Q: What does RPBE//rev-vdW-DF2 give for the elementary step POF3* + * → PF2O* + F* on Rh(100) (remark: not checked against measurements)?
A: The ΔE_rxn (species adsorbed separately) is -0.76 eV.

Q: What does r2SCAN+rVV10//rev-vdW-DF2 give for the elementary step CH3C(CH)OH* + * → CH3C(C)OH* + H* on Ir(100) (remark: not checked against measurements)?
A: The ΔE_rxn (species adsorbed separately) is -0.60 eV.

Q: What does r2SCAN+rVV10//rev-vdW-DF2 give for decomposition of Al(C2H5)(CH3)* to Al(CH3)* + C2H5* on D0₂₃-structured (I4/mmm) ZrAl3(110) with Al termination (remark: this method puts whole depositions too far uphill)?
A: The ΔE_rxn (species adsorbed separately) is -0.26 eV.

Task: estimate the RPBE//rev-vdW-DF2 result for H transfer from adsorbed CH3OH to the surface, leaving adsorbed CH2OH, on Ru(0001) already bearing 1.9 MeCp ligands per square nanometer (lateral cell area: 1.59 nm²) (remark: not checked against measurements).
Answer: ΔE_rxn (species adsorbed separately) 0.07 eV

Q: What does r2SCAN+rVV10//rev-vdW-DF2 give for the reaction acac* → CH3C(O)CHC(CH2)O* + H* on Al/Cu-terminated θ-CuAl2(101) (acac: acetylacetonate) (remark: not checked against measurements)?
A: The ΔE_rxn (species adsorbed separately) is 0.02 eV.

Q: What does rev-vdW-DF2 give for CH3C(CH)C(CH2)CH3(ads) → CH3C(CH)C(CH)CH3(ads) + H(ads) on RuAl(110) with mixed Al/Ru termination (remark: not checked against measurements)?
A: The ΔE_rxn (species adsorbed separately) is -0.23 eV.

Task: estimate the rev-vdW-DF2 result for the reaction cyclo[CH2CH2CH2CHCH]* → cyclo[CH2CH2CHCHCH]* + H* on Al/Cu-terminated η2-CuAl(001) (axes b < c < a) (remark: not checked against measurements).
Answer: ΔE_rxn (species adsorbed separately) 0.27 eV

Q: What does RPBE//r2SCAN+rVV10 give for the reaction O-H* + O-Cu(acac)* → (O)2Cu* + Hacac (later ligand exchange; following O-H* + Cu(acac)2 → O-Cu(acac)* + Hacac; the grafted Cu is bonded to one O and one OH of the surface) on amorphous SiO2 with 4.1 OH per nm² (1.45 nm² cell) (remark: not checked against measurements; may be largely strain; one patch of a glass that a learned potential made)?
A: The overall reaction energy, products separated is 1.11 eV, the reaction energy to the adsorbed products, before desorption is 0.79 eV and the desorption energy of the volatile product is 0.32 eV.

Q: What does HSE06-D3(BJ)//r2SCAN+rVV10 give for the reaction GeCl3* + H* → GeCl2* + HCl(g) (elimination from an adsorbed fragment; the group's Cl leaves with the other site's H) at two bonded surface atoms (Si-GeCl3 and Si-H) on otherwise H-passivated Si(110) surface (lateral cell size 1.25 nm²) (remark: not checked against measurements)?
A: The energy of reaction including desorption of the gaseous product is 2.20 eV, the reaction energy to the adsorbed products, before desorption is 2.01 eV and the energy of desorption of the volatile reaction product is 0.18 eV.

Q: What does rev-vdW-DF2//r2SCAN+rVV10 give for the reaction Si2Cl6(g) → SiCl3* + SiCl3* (dissociative adsorption; the two halves go to opposite ends of two neighbouring dimers) at whichever two nearby dimer atoms give the lowest path (bare Ge and bare Ge) on clean Ge(001)-2×1 (2.56 nm² cell) (remark: not checked against measurements)?
A: The reaction energy with the separated reactants as the zero of energy, to the product is -1.89 eV.